DFT results

We ran LAK on r2SCAN geometries on an O atom (neighbours Ga at 1.87 Å (which has 3 O), Ga at 2.00 Å (5 O), In at 2.07 Å (4 O); 2.39 Å from the defect) at an O vacancy (charge +1; the missing O was bonded to 2 In, 1 Ga and 1 Zn; nearest metals Ga at 1.7 Å, In at 2.4 Å, Zn at 2.6 Å, In at 2.8 Å and Zn at 3.2 Å) in InGaZnO4 in the amorphous phase (remark: not checked against measurements; a learned potential made the glass; this form is never the stable one in HSE06) and found that its Fermi contact coupling A_iso of ¹⁷O is -62.5 MHz, its ¹⁷O hyperfine tensor eigenvalue closest to zero is -49.7 MHz, its principal ¹⁷O HFCC (middle in magnitude) is -50.4 MHz and its ¹⁷O HFC tensor principal value of greatest magnitude is -87.3 MHz.